Calculated properties

intermetallic GaAl<sub>5</sub> (C2/m, no. 12), (100) face, 12.0 Å slab by DFT (PBE) → WF 4.04 eV
ordered CuAl<sub>0.5</sub>Ga<sub>0.5</sub>O<sub>2</sub> (P-3m1, no. 164), Hg<sub>Cu</sub> defect, 1 in every 8 substituted by PBE+D3 (remark: doubtful: it includes the strain energy of another functional's geometry) → ΔE<sub>sub</sub> 1.62 eV
TaWMo2 (Fm-3m), (110) surface, 4.5 Å film by r2SCAN+SOC → density of electronic states g(E) within roughly 0.2 eV on either side of the Fermi level 0.830 states/eV per atom
BaSrZrMnO6 (Pmmm) by DFT (PBE) (remark: not the ground state) → magnetization M 0.30 μ_B/atom
ordered In<sub>0.25</sub>Ga<sub>0.25</sub>Al<sub>0.5</sub>N (I-4, no. 82), (100) face, 4.5 Å slab by PBE0@PBE → computed smallest direct gap 2.539 eV
Ga<sub>2</sub>InP<sub>2</sub>As (Cm, no. 8), (010) face, 8.0 Å slab by DFT (r2SCAN) → electron affinity 3.93 eV
SbTaSe<sub>4</sub> (Cm, no. 8) by DFT (r2SCAN) → computed band gap 0.00 eV
rhombohedral Bi, (0001) face, 15.5 Å slab by WC (remark: doubtful: it includes the strain energy of another functional's geometry) → surface energy γ 0.30 J/m²; vs experiment: Bi (phase not stated): mean surface energy 0.55 J/m² (523 K)
Ge<sub>6</sub>Se<sub>7</sub>S<sub>5</sub> (P1, no. 1) by MACE-MPA-0 (machine-learned potential) (remark: doubtful: it relaxed to a cell whose proportions differ from the given one's by over 8%) → Hill-averaged shear modulus G<sub>H</sub> 6.85 GPa, VRH Young's modulus 17.03 GPa, largest normal-mode wavenumber at the simulation cell's Brillouin-zone center 365.2 1/cm, E<sub>mix</sub> (ref. GeSe<sub>2</sub> and GeS<sub>2</sub>, both Fdd2) 3.486 meV per atom
monoclinic HfO<sub>2</sub>, (001) face, 7.9 Å slab by hybrid DFT (HSE06) (remark: doubtful: a label or description may not fit the structure that was computed) → computed band gap 5.86 eV; vs experiment: bulk HfO2 (monoclinic, P21/c): band gap 6.0 eV (approximate)
Ge2SiC (P3m1), (11-20) surface, 7.2 Å film by RPBE → valence band maximum below the vacuum level 4.64 eV
InS (indium sulfide), nanosheet by hybrid DFT (HSE06) → valence band maximum below the vacuum level 6.85 eV
ordered Cd<sub>0.8</sub>Zn<sub>0.2</sub>Te (Imm2, no. 44), (100) face, 9.2 Å slab by DFT (r2SCAN) (remark: doubtful: it includes the strain energy of another functional's geometry) → surface energy γ 0.27 J/m²
Cu<sub>3</sub>In<sub>2</sub>AlO<sub>6</sub> (copper indium aluminum oxide) (C2/m, no. 12), (010) face, 9.6 Å slab by DFT (PBE) → avg. NN distance r<sub>NN</sub> 1.909 Å, vertical distance between the film's topmost and bottommost nuclei 7.793 Å, closest atom–atom distance 1.842 Å
ordered Zr<sub>0.5</sub>Ti<sub>0.5</sub>GeSi (C2, no. 5), (100) face, 4.4 Å slab by DFT (PBEsol) → WF 4.16 eV
D022 Al<sub>3</sub>Ti by PET-OMAD-S (machine-learned potential) → volume 15.6 Å^3/atom